DFT results

Within r²SCAN+rVV10, (ethylcyclopentadienyl)(pyrrolyl)ruthenium adsorbed on Cu2O(100) with bridging OH at an areal density of 5.6/nm², standing in for copper's native oxide (1.43 nm² supercell) is found to have a d_min(N_molecule–H_surface) of 1.82 Å and a net Bader charge on the adsorbed molecule of 0.02 e.
Trimethylamine adsorbed on amorphous Si3N4 film surface with NH2 and NH site densities of 4.3 and 4.3 nm⁻², respectively (1.16 nm² supercell) was studied in r²SCAN+rVV10 (remark: one patch of a glass that a learned potential made; the slab has a lower form), where its d_min(N_molecule–H_surface) equals 2.10 Å and its net Bader charge on the adsorbed molecule equals 0.00 e.